Q: What does r²SCAN give for interstitial V at the perfect screw dislocation in Si (silicon) in Fd-3m (Burgers vector 1/2⟨110⟩, line along ⟨110⟩, core structure: glide set, reconstructed with a double period, one defect per 15.4 Å of line) (remark: not checked against measurements)?
A: The core-site defect level (+1/0) above bulk Ev is 0.29 eV, the charge transition level ε(+2/+1) in the bulk, relative to the VBM is 0.21 eV and the charge transition level ε(+1/0) in the bulk, relative to the VBM is 0.57 eV.

Task: estimate the HSE06 on r²SCAN geometries result for Au on Ga's site at the Ga core of the Lomer edge dislocation in GaAs in F-43m (Burgers vector 1/2⟨110⟩, line along ⟨110⟩, glide plane (001), core structure: 5/7 ring, one defect per 16.0 Å of line) (remark: not checked against measurements; the crystal between the cell's cores is strongly sheared).
Answer: charge transition level ε(+1/0) in the bulk, relative to the VBM 0.02 eV, charge transition level ε(0/-1) in the bulk, relative to the VBM 0.36 eV and charge transition level ε(-1/-2) in the bulk, relative to the VBM 0.70 eV

Q: What does r²SCAN give for N on Si's site at the Si core of the 90° Shockley partial in SiC (silicon carbide) in F-43m (Burgers vector 1/6⟨112⟩, line along ⟨110⟩, glide plane (111), core structure: glide set, with the double-period reconstruction, one defect per 12.3 Å of line) (remark: not checked against measurements)?
A: The core-site defect level (+1/0) above bulk Ev is 0.80 eV, the core-site defect level (0/-1) above bulk Ev is 1.65 eV and the charge transition level ε(+1/0) in the bulk, relative to the VBM is 1.35 eV.